Calculations on TaTi₃N₄ in P3̄m1, trigonal with PBE yield a theoretical density of 7.768 g cm⁻³, a mean nearest-neighbour (NN) spacing of 2.163 Å, an a of 2.933 Å, a c-axis length of 10.92 Å and a mean Ti-site bond distance (CN = 6) of 2.161 Å.

Calculations on rhodium with PBEsol yield a theoretical density of 12.66 g cm⁻³, a mean nearest-neighbour (NN) spacing of 2.673 Å, an a of 3.780 Å and a mean Rh-site bond distance (CN = 12) of 2.673 Å. As measured, Rh (Fm-3m) has a density of 12.3 g/cm³ (293 K) and a = 3.8 Å (cubic close packed, electrolytically deposited).

Calculations on Pb₂HfSnO₆ in P4/mmm, tetragonal with PBEsol yield a theoretical density of 9.792 g cm⁻³, a mean nearest-neighbour (NN) spacing of 2.207 Å, an a of 4.103 Å, a c-axis length of 8.133 Å and a mean Sn-site bond distance (CN = 6) of 2.042 Å.

Calculations on ZnSnSe₂ in Pm, monoclinic with PBEsol yield a theoretical density of 5.524 g cm⁻³, a mean nearest-neighbour (NN) spacing of 2.529 Å, an a of 4.039 Å, a lattice parameter b of 4.122 Å, a c-axis length of 6.457 Å and a lattice angle β of the conventional cell of 107.0 deg.

Calculations on PtSi in P4/nmm with PBEsol yield a theoretical density of 12.93 g cm⁻³, a mean nearest-neighbour (NN) spacing of 2.423 Å, an a of 3.403 Å, a c-axis length of 4.947 Å and a mean Pt-site bond distance (CN = 10) of 2.695 Å. Experiment gives PtSi (MnP type, Pnma) a density of 12.394 g/cm³ (X-ray density).

Calculations on HAlO2 in Pmmn with PBE+D3(BJ) yield a theoretical density of 3.094 g cm⁻³, a mean nearest-neighbour (NN) spacing of 1.431 Å, an a of 2.895 Å, a lattice parameter b of 3.750 Å, a c-axis length of 5.930 Å and a min. NN distance for Al of 1.877 Å. Experiment gives HAlO2 (phase not stated) a density of 3.01 g/cm³.

Calculations on TaTiC₂ in P4/mmm, tetragonal with PBEsol yield a theoretical density of 10.01 g cm⁻³, a mean nearest-neighbour (NN) spacing of 2.186 Å, an a of 3.097 Å, a c-axis length of 4.372 Å and a mean Ti-site bond distance (CN = 6) of 2.189 Å.

Calculations on Sc2Ru3Cu3C2 in Pmmm with PBE yield a theoretical density of 7.642 g cm⁻³, a mean nearest-neighbour (NN) spacing of 2.161 Å, an a of 4.075 Å, a lattice parameter b of 4.094 Å and a c-axis length of 7.915 Å.

Calculations on HfSi₄C₅ in P3m1, trigonal with PBEsol yield a theoretical density of 5.134 g cm⁻³, a mean nearest-neighbour (NN) spacing of 1.916 Å, an a of 3.152 Å, a c-axis length of 13.19 Å and a mean Hf-site bond distance (CN = 4) of 2.102 Å.

With PBE, we obtain for HfW₅CN₅ in P3m1, trigonal a theoretical density of 15.46 g cm⁻³, a mean nearest-neighbour (NN) spacing of 2.198 Å, an a of 2.896 Å, a c-axis length of 17.45 Å and a mean W-site bond distance (CN = 6) of 2.203 Å.

Calculations on AgCuNiSn in F4̄3m, cubic (+1% biaxial strain in the (001) plane) with PBE yield a theoretical density of 9.379 g cm⁻³, a mean nearest-neighbour (NN) spacing of 2.717 Å, a shortest Ni nearest-neighbour distance of 2.717 Å and a longest Ni–X distance (X = first-shell neighbor) of 2.717 Å.

Calculations on ZrSi₅N₈ in I4̄, tetragonal with PBE yield a theoretical density of 3.799 g cm⁻³, a mean nearest-neighbour (NN) spacing of 1.768 Å, an a of 6.717 Å, a c-axis length of 6.660 Å and a mean Zr-site bond distance (CN = 4) of 2.009 Å.

Calculations on FeAu₇ in Fm3̄m, cubic with PBEsol (remark: not the ground state) yield a theoretical density of 17.98 g cm⁻³, a mean nearest-neighbour (NN) spacing of 2.861 Å, an a of 8.093 Å and a mean Fe-site bond distance (CN = 12) of 2.861 Å.

Calculations on Ba2Na2CS in P-6m2 with r²SCAN yield a theoretical density of 4.000 g cm⁻³, a mean nearest-neighbour (NN) spacing of 2.814 Å, an a of 4.553 Å, a c-axis length of 8.434 Å and a mean Na-site bond distance (CN = 3) of 2.629 Å.

Calculations on TiRu₃Al₂ in P3̄m1, trigonal with PBE yield a theoretical density of 8.060 g cm⁻³, a mean nearest-neighbour (NN) spacing of 2.602 Å, an a of 4.301 Å, a c-axis length of 5.210 Å and a mean Ti-site bond distance (CN = 8) of 2.635 Å.

Calculations on Li₂AgP in Cmcm, orthorhombic with PBE yield a theoretical density of 3.761 g cm⁻³, a mean nearest-neighbour (NN) spacing of 2.512 Å, an a of 7.531 Å, a lattice parameter b of 6.513 Å, a c-axis length of 5.498 Å and a mean P-site bond distance (CN = 10) of 2.763 Å.